Relaxed structures from a DFT study of Be on Ga's site next to a vacancy of O in Ga2O3 (C2/m)

They can include metastable forms and reference structures, such as a clean host or a free molecule. Learned potentials proposed many of the starting structures, and made any amorphous part.

A periodic cell (BeGa67O101, charge +1), relaxed in HSE06:
169
Lattice="-3.3664 -4.563 -11.2802 -1.3865 -12.168 5.6401 -10.8923 6.084 -5.6401" pbc="T T T"
Ga -13.566 1.536 -15.262
O -13.114 -1.486 -13.505
O -13.093 1.543 -13.492
O -13.107 -4.564 -13.446
Ga -10.159 -2.996 -13.001
Ga -10.208 0.065 -12.932
O -9.218 -1.469 -12.659
O -9.245 -4.544 -12.619
Ga -13.464 -2.987 -12.38
Ga -13.479 -6.079 -12.284
Ga -13.444 0.03 -12.336
O -11.544 -2.984 -11.73
O -5.423 -4.557 -11.64
O -11.557 0.02 -11.639
O -11.512 -6.082 -11.531
O -7.483 -6.081 -10.907
O -13.544 -4.616 -10.851
O -7.485 -3.044 -10.909
O -13.595 -1.534 -10.923
O -13.544 -7.552 -10.85
Ga -11.639 -4.377 -10.452
Ga -11.634 -7.783 -10.449
Ga -11.716 -10.695 -10.218
Ga -5.58 -6.076 -10.228
Ga -5.583 -3.033 -10.23
Ga -11.724 -1.466 -10.218
Ga -11.709 1.543 -10.235
O -9.842 -7.589 -9.875
O -3.661 -6.066 -9.92
O -9.848 -4.581 -9.872
O -9.812 -1.527 -9.925
O -9.801 1.513 -9.909
Ga -8.819 -9.127 -9.621
Ga -8.813 -6.084 -9.601
Ga -8.826 -3.045 -9.616
Ga -8.816 -0.01 -9.621
O -12.051 -12.182 -9.07
O -12.016 -9.094 -9.113
O -5.903 -7.602 -9.076
O -5.908 -4.551 -9.075
O -12.018 -3.069 -9.111
O -5.916 -1.512 -9.073
O -12.06 0.016 -9.062
O -12.047 3.051 -9.072
O -8.368 -12.14 -7.848
O -8.403 -9.089 -7.844
O -8.316 -6.084 -7.849
O -8.412 -3.078 -7.838
O -8.38 -0.034 -7.842
Ga -5.463 -13.692 -7.297
Ga -5.468 -10.644 -7.298
Ga -11.599 -8.986 -7.312
Ga -5.464 -7.592 -7.297
Ga -5.455 -4.55 -7.298
Ga -11.595 -3.172 -7.311
Ga -5.44 -1.509 -7.298
Ga -11.587 -0.048 -7.287
Ga -11.589 3.021 -7.297
O -4.479 -12.166 -6.987
O -10.635 -10.558 -7.031
O -4.471 -9.123 -7.001
O -10.691 -7.417 -7.016
O -4.465 -6.074 -7.011
O -10.689 -4.742 -7.004
O -4.45 -3.031 -7.016
O -10.638 -1.6 -7.02
O -10.611 1.492 -7
O -10.603 4.55 -7.001
Ga -8.695 -13.666 -6.693
Ga -8.721 -10.62 -6.688
Ga -8.75 -7.576 -6.693
Be -11.425 -6.08 -6.685
Ga -8.746 -4.594 -6.69
Ga -2.535 -3.023 -6.684
Ga -8.723 -1.549 -6.681
Ga -8.694 1.496 -6.693
O -6.813 -13.686 -6.006
O -6.816 -10.633 -6.01
O -12.933 -9.104 -6.003
O -6.807 -7.603 -6.006
O -12.831 -6.078 -5.964
O -6.806 -4.56 -6.014
O -6.803 -1.533 -6.01
O -6.796 1.502 -6.021
O -8.863 -12.156 -5.281
O -8.871 -9.107 -5.289
O -8.855 -6.086 -5.277
O -2.707 -4.553 -5.278
O -8.867 -3.056 -5.275
O -2.696 -1.502 -5.28
O -8.858 -0.017 -5.272
O -8.849 3.039 -5.284
Ga -6.97 -12.158 -4.597
Ga -6.966 -9.119 -4.608
Ga -13.084 -7.588 -4.589
Ga -6.947 -6.094 -4.625
Ga -6.957 -3.051 -4.622
Ga -6.958 -0.016 -4.614
Ga -6.95 3.03 -4.614
O -5.042 -15.192 -4.275
O -5.043 -12.162 -4.276
O -5.038 -9.13 -4.276
O -11.169 -7.606 -4.254
O -5.035 -6.086 -4.272
O -5.043 -3.04 -4.266
O -5.047 -0.004 -4.269
O -11.157 -4.564 -4.224
O -11.176 -1.517 -4.24
O -11.179 1.522 -4.249
Ga -4.062 -13.681 -3.963
Ga -4.061 -10.643 -3.964
Ga -10.198 -9.138 -3.979
Ga -4.053 -7.608 -3.98
Ga -10.173 -6.094 -3.957
Ga -4.05 -4.561 -3.983
Ga -10.183 -3.033 -3.952
Ga -4.048 -1.52 -3.986
Ga -10.188 0.003 -3.96
Ga -10.204 3.058 -4.002
O -7.298 -4.572 -3.464
O -7.299 1.516 -3.465
O -7.298 -10.641 -3.441
O -7.294 -7.605 -3.441
O -7.307 -1.531 -3.427
O -3.542 -13.669 -2.209
O -3.54 -10.658 -2.209
O -9.741 -9.15 -2.205
O -3.576 -7.616 -2.21
O -9.727 -6.113 -2.192
O -3.618 -4.562 -2.199
O -9.737 -3.032 -2.158
O -3.631 -1.517 -2.197
O -3.632 1.53 -2.204
Ga -6.823 -10.66 -1.667
Ga -6.83 -7.626 -1.668
Ga -6.788 -4.592 -1.722
Ga -6.825 -1.517 -1.664
O -5.816 -12.169 -1.381
O -5.83 -9.14 -1.381
O -5.833 -6.109 -1.379
O -11.992 -4.564 -1.349
O -5.872 -3.048 -1.337
Ga -10.094 -4.604 -1.078
Ga -3.868 -12.163 -1.037
Ga -3.914 -9.133 -1.043
Ga -10.077 -7.638 -1.046
Ga -3.922 -6.096 -1.048
Ga -3.935 -3.042 -1.039
Ga -3.942 0.009 -1.042
O -2.033 -9.141 -0.357
O -8.179 -7.624 -0.365
O -2.044 -6.087 -0.353
O -8.169 -4.615 -0.444
O -2.048 -3.041 -0.361
O -4.078 -10.663 0.358
O -4.09 -7.612 0.363
O -10.226 -6.067 0.368
O -4.108 -4.554 0.372
Ga -2.197 -7.611 1.047
Ga -2.184 -10.658 1.051
Ga -2.205 -4.562 1.05
O -6.424 -9.131 1.36
O -6.436 -6.084 1.351
Ga -5.432 -10.653 1.645
Ga -5.441 -7.605 1.652
O -2.547 -12.164 2.227
O -2.537 -9.131 2.208
O -2.547 -6.083 2.207
Ga -2.088 -12.181 3.995

A periodic cell (BeGa67O101, charge -1), relaxed in HSE06:
169
Lattice="-3.3664 -4.563 -11.2802 -1.3865 -12.168 5.6401 -10.8923 6.084 -5.6401" pbc="T T T"
Ga -13.557 1.525 -15.258
O -13.087 -4.57 -13.488
O -13.105 -1.524 -13.478
O -13.099 1.521 -13.486
Ga -10.19 -2.978 -12.93
Ga -10.179 0.134 -12.933
O -9.22 -4.522 -12.643
O -9.226 -1.437 -12.646
Ga -13.441 -6.09 -12.332
Ga -13.41 -3.055 -12.316
Ga -13.407 0.008 -12.317
O -11.555 -6.08 -11.657
O -5.413 -4.562 -11.644
O -11.537 -3.034 -11.636
O -11.534 0.016 -11.643
O -13.62 -7.607 -10.936
O -7.458 -6.088 -10.906
O -13.606 -4.563 -10.917
O -7.465 -3.044 -10.904
O -13.594 -1.527 -10.906
Ga -11.715 -10.621 -10.221
Ga -11.74 -7.607 -10.236
Ga -5.569 -6.083 -10.234
Ga -11.716 -4.592 -10.208
Ga -5.574 -3.039 -10.233
Ga -11.704 -1.539 -10.216
Ga -11.708 1.523 -10.237
O -9.82 -7.609 -9.918
O -3.653 -6.084 -9.909
O -9.79 -4.589 -9.905
O -9.791 -1.547 -9.896
O -9.807 1.497 -9.889
Ga -8.813 -9.109 -9.618
Ga -8.814 -6.108 -9.617
Ga -8.806 -3.069 -9.602
Ga -8.81 -0.018 -9.612
O -12.032 -12.138 -9.069
O -12.059 -9.118 -9.087
O -5.881 -7.606 -9.063
O -12.06 -6.097 -9.084
O -5.902 -4.568 -9.072
O -12.033 -3.072 -9.064
O -5.903 -1.527 -9.069
O -12.04 -0.019 -9.07
O -12.042 3.037 -9.062
O -8.386 -12.084 -7.823
O -8.337 -8.988 -7.847
O -8.339 -6.225 -7.846
O -8.384 -3.127 -7.821
O -8.368 -0.04 -7.83
Ga -5.453 -10.655 -7.302
Ga -11.539 -8.833 -7.289
Ga -5.343 -7.609 -7.3
Ga -11.537 -6.377 -7.288
Ga -5.441 -4.561 -7.296
Ga -11.568 -3.173 -7.289
Ga -5.439 -1.524 -7.293
Ga -11.577 -0.061 -7.298
Ga -11.579 3.011 -7.295
Be -8.013 -7.606 -7.169
O -4.462 -12.175 -7.025
O -10.619 -10.474 -7.026
O -4.425 -9.154 -7.016
O -4.423 -6.068 -7.01
O -10.62 -4.735 -7.025
O -4.449 -3.045 -7.011
O -10.613 -1.602 -7.005
O -10.607 1.48 -6.994
O -10.607 4.545 -7.006
Ga -8.7 -13.63 -6.676
Ga -8.718 -10.523 -6.66
Ga -8.715 -4.686 -6.662
Ga -2.528 -3.043 -6.682
Ga -8.695 -1.577 -6.678
Ga -8.687 1.499 -6.685
O -6.803 -7.607 -6.125
O -6.802 -13.683 -6.009
O -6.792 -10.644 -6.018
O -12.953 -9.132 -5.983
O -12.958 -6.077 -5.989
O -6.788 -4.567 -6.018
O -6.795 -1.529 -6.009
O -6.794 1.519 -6.002
O -8.853 -12.185 -5.259
O -2.715 -4.577 -5.264
O -8.851 -3.024 -5.263
O -2.723 -1.523 -5.271
O -8.847 0.001 -5.267
O -8.843 3.044 -5.266
O -8.826 -9.251 -5.197
O -8.826 -5.957 -5.199
Ga -6.967 -12.163 -4.595
Ga -7.001 -9.13 -4.61
Ga -13.105 -7.613 -4.606
Ga -7.001 -6.072 -4.61
Ga -6.963 -3.038 -4.598
Ga -6.959 0.013 -4.589
Ga -6.954 3.065 -4.586
O -5.046 -15.211 -4.272
O -5.045 -12.17 -4.285
O -5.064 -9.115 -4.299
O -11.162 -7.613 -4.35
O -5.064 -6.089 -4.292
O -11.203 -4.555 -4.258
O -5.043 -3.033 -4.273
O -11.188 -1.516 -4.265
O -5.045 0.016 -4.259
O -11.179 1.524 -4.264
Ga -4.057 -13.687 -3.984
Ga -4.076 -10.638 -3.993
Ga -10.192 -9.144 -3.993
Ga -4.07 -7.603 -3.987
Ga -10.194 -6.08 -4.001
Ga -4.077 -4.567 -3.988
Ga -10.2 -3.044 -3.984
Ga -4.06 -1.511 -3.979
Ga -10.193 0 -3.977
Ga -10.187 3.044 -3.975
O -7.283 -7.601 -3.457
O -7.256 -10.664 -3.418
O -7.252 -4.537 -3.423
O -7.279 -1.505 -3.434
O -7.282 1.546 -3.428
O -3.607 -13.688 -2.209
O -3.631 -10.636 -2.215
O -9.767 -9.14 -2.199
O -3.614 -7.601 -2.21
O -9.765 -6.099 -2.211
O -3.618 -4.558 -2.208
O -9.743 -3.048 -2.21
O -3.611 -1.5 -2.198
O -3.618 1.562 -2.192
Ga -6.84 -7.596 -1.673
Ga -6.825 -4.542 -1.651
Ga -6.834 -1.489 -1.657
Ga -6.82 -10.65 -1.647
O -5.84 -12.174 -1.352
O -5.854 -9.114 -1.364
O -5.851 -6.077 -1.366
O -11.999 -4.571 -1.369
O -5.846 -3.014 -1.354
Ga -10.079 -4.573 -1.059
Ga -3.918 -12.165 -1.049
Ga -3.936 -9.124 -1.048
Ga -10.076 -7.612 -1.046
Ga -3.936 -6.081 -1.048
Ga -3.933 -3.03 -1.048
Ga -3.94 0.027 -1.039
O -2.042 -9.142 -0.371
O -8.183 -7.602 -0.371
O -2.043 -6.092 -0.369
O -8.191 -4.564 -0.381
O -2.042 -3.047 -0.364
O -4.109 -10.632 0.367
O -4.094 -7.599 0.367
O -10.242 -6.087 0.359
O -4.093 -4.555 0.369
Ga -2.209 -10.663 1.031
Ga -2.205 -7.612 1.041
Ga -2.201 -4.564 1.042
O -6.425 -9.103 1.377
O -6.421 -6.064 1.37
Ga -5.444 -10.629 1.667
Ga -5.436 -7.582 1.672
O -2.546 -12.18 2.212
O -2.557 -9.127 2.201
O -2.542 -6.081 2.201
Ga -2.084 -12.183 3.98
Ga -2.089 -9.133 3.974

A periodic cell (BeGa67O101, charge +1), relaxed in DD-r2SCAN (26.5% exact exchange):
169
Lattice="-3.3153 -4.5262 -11.2031 -1.3831 -12.0698 5.6015 -10.7797 6.0349 -5.6015" pbc="T T T"
Ga -13.405 1.521 -15.155
O -12.947 -4.529 -13.351
O -12.957 -1.476 -13.41
O -12.936 1.529 -13.398
Ga -10.044 -2.972 -12.908
Ga -10.092 0.062 -12.841
O -9.105 -1.459 -12.572
O -9.132 -4.509 -12.532
Ga -13.31 -2.965 -12.289
Ga -13.323 -6.03 -12.198
Ga -13.292 0.028 -12.248
O -5.347 -4.522 -11.556
O -11.41 -2.96 -11.641
O -11.423 0.018 -11.554
O -11.38 -6.033 -11.446
O -13.397 -7.494 -10.776
O -7.393 -6.033 -10.834
O -13.398 -4.577 -10.777
O -7.395 -3.02 -10.837
O -13.449 -1.521 -10.848
Ga -11.505 -7.719 -10.368
Ga -11.51 -4.345 -10.371
Ga -5.509 -6.029 -10.157
Ga -5.513 -3.01 -10.159
Ga -11.581 1.53 -10.162
Ga -11.586 -10.61 -10.147
Ga -11.594 -1.455 -10.148
O -9.701 -1.516 -9.852
O -9.728 -7.529 -9.802
O -3.609 -6.019 -9.847
O -9.734 -4.545 -9.8
O -9.691 1.5 -9.836
Ga -8.709 -9.054 -9.552
Ga -8.709 -0.01 -9.552
Ga -8.703 -6.036 -9.531
Ga -8.716 -3.021 -9.547
O -11.927 -12.085 -9.005
O -11.891 -9.024 -9.046
O -5.838 -7.543 -9.011
O -5.843 -4.516 -9.011
O -11.893 -3.043 -9.045
O -5.85 -1.501 -9.008
O -11.935 0.015 -8.998
O -11.923 3.027 -9.007
O -8.265 -12.044 -7.793
O -8.297 -9.018 -7.788
O -8.212 -6.036 -7.791
O -8.305 -3.052 -7.782
O -8.276 -0.033 -7.787
Ga -11.478 -8.918 -7.26
Ga -11.474 -3.144 -7.259
Ga -5.401 -13.582 -7.245
Ga -5.407 -10.559 -7.246
Ga -5.402 -7.533 -7.245
Ga -5.394 -4.515 -7.247
Ga -5.378 -1.498 -7.245
Ga -11.466 -0.046 -7.236
Ga -11.469 2.997 -7.245
O -10.517 -10.476 -6.982
O -4.412 -9.052 -6.953
O -10.569 -7.363 -6.969
O -4.407 -6.027 -6.963
O -10.567 -4.699 -6.957
O -4.392 -3.009 -6.969
O -10.519 -1.585 -6.971
O -10.494 1.48 -6.952
O -10.486 4.514 -6.953
O -4.419 -12.069 -6.939
Ga -8.597 -13.558 -6.645
Ga -8.621 -10.537 -6.64
Ga -8.647 -7.517 -6.644
Be -11.301 -6.032 -6.643
Ga -8.644 -4.556 -6.64
Ga -2.496 -3.001 -6.636
Ga -8.623 -1.535 -6.632
Ga -8.595 1.485 -6.644
O -6.733 -13.577 -5.959
O -6.736 -10.549 -5.963
O -12.795 -9.033 -5.956
O -6.728 -7.543 -5.959
O -6.727 -4.524 -5.966
O -6.724 -1.521 -5.963
O -6.716 1.489 -5.974
O -12.699 -6.03 -5.92
O -8.778 -9.034 -5.253
O -8.771 -12.058 -5.246
O -8.762 -6.038 -5.241
O -2.673 -4.517 -5.243
O -8.774 -3.032 -5.24
O -2.661 -1.492 -5.245
O -8.765 -0.018 -5.237
O -8.756 3.012 -5.248
Ga -6.896 -12.062 -4.563
Ga -6.893 -9.047 -4.573
Ga -12.952 -7.528 -4.555
Ga -6.874 -6.045 -4.589
Ga -6.883 -3.027 -4.586
Ga -6.883 -0.017 -4.58
Ga -6.876 3.004 -4.579
O -4.989 -15.073 -4.242
O -4.99 -12.065 -4.243
O -4.985 -9.054 -4.243
O -11.056 -7.544 -4.219
O -4.981 -6.036 -4.238
O -11.044 -4.528 -4.189
O -4.988 -3.016 -4.232
O -11.063 -1.506 -4.204
O -4.991 -0.004 -4.235
O -11.065 1.507 -4.215
Ga -3.998 -4.525 -3.953
Ga -3.995 -1.508 -3.957
Ga -10.093 3.031 -3.971
Ga -4.013 -13.573 -3.935
Ga -4.012 -10.556 -3.936
Ga -10.088 -9.064 -3.948
Ga -4.001 -7.546 -3.95
Ga -10.062 -6.045 -3.926
Ga -10.072 -3.01 -3.921
Ga -10.076 0.002 -3.929
O -7.229 -10.556 -3.414
O -7.226 -7.544 -3.414
O -7.231 -4.536 -3.436
O -7.238 -1.519 -3.4
O -7.23 1.502 -3.437
O -3.495 -13.561 -2.194
O -3.493 -10.572 -2.195
O -9.634 -9.076 -2.188
O -3.528 -7.555 -2.193
O -9.62 -6.064 -2.174
O -3.571 -4.525 -2.182
O -3.583 -1.506 -2.181
O -3.584 1.516 -2.187
O -9.628 -3.008 -2.141
Ga -6.757 -10.575 -1.653
Ga -6.766 -7.566 -1.653
Ga -6.724 -4.557 -1.705
Ga -6.763 -1.506 -1.648
O -5.752 -12.072 -1.372
O -5.767 -9.068 -1.371
O -5.771 -6.061 -1.37
O -11.871 -4.527 -1.339
O -5.811 -3.025 -1.328
Ga -9.991 -4.567 -1.066
Ga -3.824 -12.066 -1.029
Ga -3.871 -9.061 -1.033
Ga -9.975 -7.576 -1.035
Ga -3.879 -6.048 -1.037
Ga -3.893 -3.018 -1.029
Ga -3.9 0.007 -1.033
O -8.096 -7.563 -0.356
O -8.087 -4.58 -0.431
O -2.023 -3.017 -0.353
O -2.007 -9.067 -0.348
O -2.018 -6.038 -0.345
O -4.04 -10.577 0.353
O -4.051 -7.551 0.359
O -10.13 -6.021 0.365
O -4.069 -4.519 0.367
Ga -2.164 -10.571 1.046
Ga -2.177 -7.55 1.042
Ga -2.184 -4.527 1.045
O -6.376 -6.036 1.347
O -6.365 -9.059 1.356
Ga -5.375 -10.568 1.636
Ga -5.384 -7.545 1.643
O -2.531 -12.066 2.213
O -2.523 -9.058 2.196
O -2.532 -6.036 2.195
Ga -2.077 -12.082 3.97

A periodic cell (BeGa67O101, charge -1), relaxed in DD-r2SCAN (26.5% exact exchange):
169
Lattice="-3.3153 -4.5262 -11.2031 -1.3831 -12.0698 5.6015 -10.7797 6.0349 -5.6015" pbc="T T T"
Ga -13.399 1.511 -15.156
O -12.933 -4.535 -13.399
O -12.951 -1.513 -13.39
O -12.946 1.506 -13.398
Ga -10.077 -2.957 -12.846
Ga -10.068 0.13 -12.847
O -9.11 -4.488 -12.563
O -9.116 -1.428 -12.566
Ga -13.291 -6.042 -12.249
Ga -13.261 -3.032 -12.235
Ga -13.259 0.006 -12.235
O -11.423 -6.033 -11.574
O -5.341 -4.526 -11.564
O -11.407 -3.011 -11.555
O -11.403 0.012 -11.561
O -13.475 -7.547 -10.866
O -7.373 -6.039 -10.837
O -13.461 -4.527 -10.849
O -7.379 -3.018 -10.837
O -13.451 -1.515 -10.839
Ga -11.589 -10.537 -10.152
Ga -11.613 -7.547 -10.166
Ga -5.501 -6.035 -10.167
Ga -5.506 -3.015 -10.168
Ga -11.578 -1.526 -10.151
Ga -11.582 1.511 -10.17
Ga -11.59 -4.555 -10.14
O -9.712 -7.548 -9.851
O -3.605 -6.036 -9.842
O -9.683 -4.55 -9.838
O -9.684 -1.533 -9.829
O -9.7 1.487 -9.82
Ga -8.71 -9.038 -9.554
Ga -8.711 -6.057 -9.554
Ga -8.702 -3.042 -9.54
Ga -8.706 -0.016 -9.549
O -11.913 -12.045 -9.009
O -11.937 -9.047 -9.023
O -5.816 -7.546 -9.002
O -11.938 -6.047 -9.021
O -5.839 -4.531 -9.013
O -11.913 -3.045 -9.005
O -5.84 -1.514 -9.01
O -11.92 -0.018 -9.011
O -11.924 3.013 -9.003
O -8.285 -11.991 -7.774
O -8.239 -8.924 -7.795
O -8.241 -6.169 -7.795
O -8.283 -3.099 -7.772
O -8.268 -0.039 -7.781
Ga -5.394 -10.571 -7.255
Ga -5.285 -7.549 -7.251
Ga -11.461 -0.061 -7.251
Ga -11.415 -8.762 -7.239
Ga -11.412 -6.328 -7.238
Ga -5.383 -4.524 -7.249
Ga -11.452 -3.148 -7.243
Ga -5.379 -1.512 -7.247
Ga -11.463 2.986 -7.248
Be -7.937 -7.546 -7.107
O -4.406 -12.079 -6.982
O -10.506 -10.393 -6.982
O -4.37 -9.083 -6.973
O -4.369 -6.019 -6.967
O -10.507 -4.695 -6.982
O -4.393 -3.02 -6.969
O -10.5 -1.589 -6.962
O -10.493 1.467 -6.952
O -10.493 4.508 -6.963
Ga -8.605 -13.524 -6.634
Ga -8.623 -10.444 -6.617
Ga -8.62 -4.644 -6.619
Ga -2.49 -3.02 -6.641
Ga -8.6 -1.563 -6.636
Ga -8.592 1.487 -6.642
O -6.724 -7.546 -6.073
O -6.725 -13.573 -5.968
O -6.716 -10.56 -5.976
O -12.819 -6.027 -5.95
O -6.712 -4.53 -5.976
O -6.718 -1.517 -5.967
O -6.718 1.506 -5.961
O -12.815 -9.061 -5.943
O -8.764 -12.084 -5.232
O -8.738 -9.172 -5.171
O -8.738 -5.915 -5.173
O -2.682 -4.54 -5.235
O -8.762 -3.004 -5.235
O -2.69 -1.511 -5.242
O -8.757 -0.002 -5.239
O -8.754 3.017 -5.237
Ga -6.895 -12.064 -4.568
Ga -6.928 -9.054 -4.582
Ga -12.976 -7.552 -4.577
Ga -6.927 -6.028 -4.582
Ga -6.891 -3.017 -4.57
Ga -6.887 0.009 -4.562
Ga -6.882 3.037 -4.558
O -4.993 -12.073 -4.256
O -5.011 -9.043 -4.27
O -11.057 -7.551 -4.307
O -5.011 -6.041 -4.263
O -4.993 -15.089 -4.243
O -11.092 -4.52 -4.227
O -4.99 -3.01 -4.244
O -11.077 -1.506 -4.236
O -4.992 0.013 -4.231
O -11.069 1.509 -4.235
Ga -4.007 -13.578 -3.959
Ga -4.026 -10.553 -3.969
Ga -10.085 -9.069 -3.966
Ga -4.02 -7.542 -3.962
Ga -10.087 -6.033 -3.974
Ga -4.026 -4.532 -3.963
Ga -10.092 -3.021 -3.958
Ga -4.009 -1.501 -3.954
Ga -10.085 -0.002 -3.953
Ga -10.081 3.018 -3.951
O -7.19 -10.578 -3.397
O -7.216 -7.541 -3.432
O -7.186 -4.504 -3.402
O -7.214 -1.496 -3.413
O -7.216 1.529 -3.407
O -3.562 -13.579 -2.197
O -3.585 -10.55 -2.204
O -9.661 -9.067 -2.186
O -3.569 -7.54 -2.198
O -9.66 -6.05 -2.198
O -3.572 -4.522 -2.196
O -9.638 -3.024 -2.198
O -3.565 -1.49 -2.186
O -3.573 1.546 -2.181
Ga -6.778 -7.535 -1.663
Ga -6.758 -10.564 -1.639
Ga -6.764 -4.507 -1.642
Ga -6.772 -1.479 -1.649
O -5.795 -9.041 -1.359
O -5.792 -6.028 -1.361
O -11.881 -4.535 -1.365
O -5.787 -2.991 -1.351
O -5.78 -12.076 -1.349
Ga -9.98 -4.537 -1.053
Ga -3.876 -12.067 -1.046
Ga -3.896 -9.051 -1.043
Ga -9.977 -7.552 -1.04
Ga -3.896 -6.033 -1.043
Ga -3.893 -3.007 -1.043
Ga -3.9 0.024 -1.035
O -2.02 -9.067 -0.368
O -8.103 -7.542 -0.365
O -2.021 -6.043 -0.365
O -8.11 -4.528 -0.375
O -2.02 -3.023 -0.36
O -4.073 -10.549 0.357
O -4.059 -7.539 0.358
O -10.148 -6.039 0.351
O -4.058 -4.519 0.361
Ga -2.192 -10.578 1.02
Ga -2.187 -7.552 1.03
Ga -2.184 -4.529 1.032
O -6.369 -9.033 1.368
O -6.367 -6.019 1.36
Ga -5.39 -10.546 1.652
Ga -5.383 -7.525 1.658
O -2.537 -12.082 2.194
O -2.545 -9.055 2.184
O -2.531 -6.033 2.184
Ga -2.077 -12.086 3.95
Ga -2.081 -9.061 3.944

A periodic cell (BeGa67O101, charge +1), relaxed in r2SCAN:
169
Lattice="-3.3555 -4.5596 -11.2827 -1.3864 -12.1589 5.6413 -10.8701 6.0794 -5.6413" pbc="T T T"
Ga -13.527 1.532 -15.26
O -13.065 -1.488 -13.504
O -13.043 1.54 -13.492
O -13.056 -4.563 -13.447
Ga -10.139 -2.995 -13.002
Ga -10.186 0.063 -12.936
O -9.192 -1.47 -12.664
O -9.218 -4.543 -12.623
Ga -13.429 -2.989 -12.376
Ga -13.442 -6.075 -12.287
Ga -13.411 0.027 -12.336
O -11.513 -2.981 -11.719
O -5.402 -4.555 -11.635
O -11.525 0.018 -11.634
O -11.483 -6.078 -11.526
O -13.516 -7.55 -10.856
O -7.464 -6.077 -10.913
O -13.518 -4.609 -10.858
O -7.467 -3.042 -10.916
O -13.567 -1.531 -10.928
Ga -11.606 -7.773 -10.438
Ga -11.612 -4.38 -10.441
Ga -11.688 -10.687 -10.219
Ga -5.564 -6.074 -10.228
Ga -5.568 -3.032 -10.229
Ga -11.696 -1.467 -10.219
Ga -11.683 1.541 -10.233
O -9.815 -7.585 -9.868
O -3.65 -6.064 -9.914
O -9.821 -4.578 -9.866
O -9.788 -1.526 -9.92
O -9.778 1.512 -9.904
Ga -8.789 -9.123 -9.618
Ga -8.783 -6.08 -9.597
Ga -8.796 -3.042 -9.613
Ga -8.789 -0.009 -9.618
O -12.04 -12.174 -9.07
O -12.003 -9.09 -9.11
O -5.903 -7.598 -9.075
O -5.908 -4.549 -9.075
O -12.006 -3.066 -9.108
O -5.916 -1.513 -9.072
O -12.048 0.015 -9.062
O -12.036 3.049 -9.071
O -8.329 -12.134 -7.847
O -8.362 -9.086 -7.843
O -8.277 -6.08 -7.847
O -8.37 -3.074 -7.837
O -8.34 -0.032 -7.841
Ga -5.452 -13.682 -7.299
Ga -5.458 -10.637 -7.3
Ga -11.575 -8.983 -7.312
Ga -5.453 -7.589 -7.299
Ga -5.444 -4.548 -7.3
Ga -11.571 -3.168 -7.311
Ga -5.429 -1.509 -7.299
Ga -11.564 -0.047 -7.29
Ga -11.567 3.019 -7.299
O -4.462 -12.158 -6.991
O -10.607 -10.554 -7.034
O -4.455 -9.118 -7.004
O -10.662 -7.414 -7.023
O -4.45 -6.071 -7.014
O -10.66 -4.737 -7.01
O -4.434 -3.03 -7.021
O -10.609 -1.597 -7.023
O -10.584 1.491 -7.004
O -10.576 4.547 -7.005
Ga -8.673 -13.659 -6.693
Ga -8.697 -10.615 -6.688
Ga -8.725 -7.573 -6.693
Be -11.399 -6.077 -6.693
Ga -8.722 -4.589 -6.69
Ga -2.523 -3.023 -6.684
Ga -8.699 -1.546 -6.681
Ga -8.671 1.496 -6.692
O -6.792 -13.677 -5.999
O -6.796 -10.627 -6.003
O -12.9 -9.099 -5.996
O -6.788 -7.599 -6
O -12.802 -6.075 -5.962
O -6.787 -4.558 -6.006
O -6.783 -1.532 -6.003
O -6.775 1.501 -6.013
O -8.846 -12.148 -5.286
O -8.853 -9.101 -5.293
O -8.837 -6.082 -5.281
O -2.701 -4.55 -5.283
O -8.849 -3.055 -5.28
O -2.69 -1.503 -5.285
O -8.839 -0.017 -5.276
O -8.831 3.034 -5.287
Ga -6.955 -12.151 -4.595
Ga -6.952 -9.113 -4.605
Ga -13.058 -7.583 -4.586
Ga -6.933 -6.09 -4.621
Ga -6.942 -3.05 -4.618
Ga -6.942 -0.016 -4.611
Ga -6.935 3.027 -4.611
O -5.032 -15.184 -4.269
O -5.034 -12.154 -4.271
O -5.029 -9.122 -4.27
O -5.025 -6.081 -4.266
O -5.033 -3.039 -4.259
O -5.036 -0.005 -4.262
O -11.147 -7.6 -4.247
O -11.135 -4.561 -4.217
O -11.154 -1.517 -4.232
O -11.156 1.519 -4.242
Ga -4.049 -13.673 -3.96
Ga -4.049 -10.634 -3.961
Ga -10.17 -9.13 -3.973
Ga -4.038 -7.602 -3.975
Ga -10.145 -6.089 -3.951
Ga -4.034 -4.559 -3.979
Ga -4.032 -1.52 -3.983
Ga -10.159 0.002 -3.956
Ga -10.176 3.053 -3.996
Ga -10.155 -3.031 -3.948
O -7.301 -4.569 -3.46
O -7.301 1.513 -3.462
O -7.299 -10.634 -3.439
O -7.295 -7.6 -3.439
O -7.307 -1.531 -3.425
O -3.514 -13.661 -2.209
O -3.512 -10.651 -2.21
O -9.702 -9.142 -2.203
O -3.549 -7.611 -2.208
O -9.688 -6.107 -2.189
O -3.591 -4.559 -2.197
O -9.697 -3.03 -2.156
O -3.603 -1.517 -2.196
O -3.605 1.527 -2.202
Ga -6.811 -10.653 -1.667
Ga -6.82 -7.622 -1.668
Ga -6.779 -4.59 -1.72
Ga -6.815 -1.517 -1.664
O -5.799 -12.161 -1.384
O -5.813 -9.135 -1.384
O -5.818 -6.106 -1.381
O -11.964 -4.56 -1.351
O -5.857 -3.047 -1.339
Ga -10.069 -4.598 -1.073
Ga -3.855 -12.155 -1.037
Ga -3.902 -9.128 -1.042
Ga -10.054 -7.631 -1.043
Ga -3.911 -6.092 -1.046
Ga -3.924 -3.041 -1.038
Ga -3.93 0.007 -1.042
O -8.158 -7.619 -0.357
O -8.149 -4.614 -0.431
O -2.038 -3.04 -0.353
O -2.022 -9.134 -0.348
O -2.034 -6.082 -0.346
O -4.071 -10.655 0.353
O -4.082 -7.607 0.359
O -10.208 -6.066 0.365
O -4.1 -4.553 0.367
Ga -2.18 -10.65 1.054
Ga -2.192 -7.605 1.051
Ga -2.199 -4.56 1.053
O -6.412 -9.126 1.368
O -6.423 -6.082 1.359
Ga -5.415 -10.647 1.65
Ga -5.423 -7.602 1.658
O -2.557 -12.155 2.229
O -2.549 -9.125 2.211
O -2.558 -6.08 2.21
Ga -2.088 -12.171 3.996
